At the r²SCAN+rVV10 level, Gd4IrTe3 (R-3m) shows a formation enthalpy of -1.38 eV per atom. According to r²SCAN, Y3InAs3 (P4/nmm) has a calculated density of 5.77 g/cm3, an energy above the lowest-energy combination of other phases of 48 meV atom⁻¹, a cohesive energy (E_coh) of 4.85 eV per atom and a N(E_F) of 0.18 per eV per atom. At the r²SCAN+rVV10 level, the (011) surface of LaCu3SeS2 (Pnma) shows a surface energy γ of 0.67 J m-2. According to r²SCAN, BaAlSi (P-6m2) has a calculated density of 3.82 g/cm3, an energy above the lowest-energy combination of other phases of -31 meV atom⁻¹, a cohesive energy (E_coh) of 3.90 eV per atom and a N(E_F) of 0.46 per eV per atom. According to r²SCAN, Zr4O4Se3S (R3) has a calculated density of 5.89 g/cm3, an energy above the lowest-energy combination of other phases of 28 meV atom⁻¹ and a cohesive energy (E_coh) of 6.39 eV per atom. According to HSE06, PbBiCuO2Se (P4/nmm) has a calculated E_gap of 0.99 eV. According to r²SCAN, Ra2GeO4 (Cmce) has a formation enthalpy of -2.58 eV per atom. At the DD-r²SCANH with spin-orbit coupling level, KGaAs2O7 (P-1) shows a bandgap difference (lowest direct − fundamental, DD-r2SCANH) of 0.09 eV. According to HSE06, Sr2AuReO6 (P21/c) has a calculated min. direct gap of 3.16 eV and a calculated band gap in the presence of spin-orbit coupling of 2.95 eV. According to r²SCAN+rVV10, YCrB4 (Pbam) has a G-modulus of 215 GPa and an E-modulus of 478 GPa. According to r²SCAN, a He(i) center in Hf2Ta4Rh7Sb7 (P1) has a M_tot(host cell + one He atom) − M_tot(host cell) of 0.00 μ_B. At the r²SCAN+U ΔSCF, scaled to measurement level, CaSiN2 (I-42d) shows an estimated position of the lowest-energy 4f–5d absorption of trivalent cerium of 2.65 eV. According to r²SCAN, Sr3ZrSi2O9 (P-3m1) has a G-modulus of 127 GPa and an E-modulus of 314 GPa. According to the study of doping limits (r²SCAN, against HSE06's band edges), K3LiSi4 (P213) has an n-type doping limit below the CBM of 0.59 eV. At the r²SCAN level, Ir2SnSb4Te (Pnnm) shows a calculated min. direct gap of 0.43 eV. At the r²SCAN level, the (110) surface of ZrIr2Zn (Cmcm) shows a surface energy γ of 1.97 J m-2. At the r²SCAN level, the (10-10) surface of La3TaS7 (P63) shows a surface energy γ of 0.41 J m-2. At the r²SCAN level, W3Si4 (I4/mmm) shows a formation enthalpy of -0.27 eV per atom. According to RPA, on RPBE's structures, the (20-1) surface of ZrP2 (C2/m) has a RPA adsorption energy of CO of -0.65 eV. According to HSE06, TiGeBAsO8 (P31) has a formation enthalpy of -2.04 eV per atom. According to r²SCAN+rVV10, CsNbTe3 (C2221) has a calculated density of 5.70 g/cm3, a cohesive energy (E_coh) of 3.81 eV per atom and a N(E_F) of 0.24 per eV per atom. According to G0W0 from r²SCAN (with r²SCAN's spin-orbit coupling added), ordered AlSb0.5As0.5 (P63mc) has a calculated direct QP gap (G₀W₀+SOC) of 1.20 eV and a calculated direct QP gap minus fundamental QP gap (G_0W_0, SOC included) of 0.00 eV. At the r²SCAN+rVV10 level, a (10-1) slab of LiZn10GaGe8Se16S12 (C2) shows an ionization energy of 5.35 eV. According to r²SCAN, Cu2GeO3 (P63/m) has a calculated density of 4.98 g/cm3, an energy above the lowest-energy combination of other phases of 160 meV atom⁻¹ and a cohesive energy (E_coh) of 4.37 eV per atom. At the r²SCAN level, a (001) slab of Ba2TiO3(O2) (P212121) shows an ionization energy of 4.01 eV. According to r²SCAN, Mn2IrAu (P4/mmm) has a calculated density of 13.81 g/cm3, an energy above the lowest-energy combination of other phases of -12 meV atom⁻¹, a cohesive energy (E_coh) of 4.66 eV per atom and a N(E_F) of 0.23 per eV per atom. At the r²SCAN level, TiSi2O6 (C2/c) shows a formation enthalpy of -3.10 eV per atom. According to r²SCAN+rVV10, Li4Hg16Zn13Mn2Se32 (Cmm2) (remark: the magnetic order is undecided) has a max. atomic moment of 4.23 μ_B, a J_s of 0.00 T, a magnitude of the spin polarisation of the Fermi-level density of states of 0.00 % and an energy gain of the FM state over the most stable alternative spin configuration of -4 meV per magnetic atom. At the r²SCAN level, a (100) slab of Si5O4N4 (Pmn21) shows a surface energy γ of 2.07 J m-2. According to r²SCAN, TaNiSi (F-43m) has a cell volume per atom of 14.9 Å3/atom. According to r²SCAN, Sr4PdO5 (I4/m) has a calculated density of 5.61 g/cm3, an energy above the lowest-energy combination of other phases of 173 meV atom⁻¹ and a cohesive energy (E_coh) of 4.94 eV per atom. According to r²SCAN, RbBa11Th4Au24Zn8 (P6/mmm) has a G-modulus of 17 GPa and an E-modulus of 46 GPa.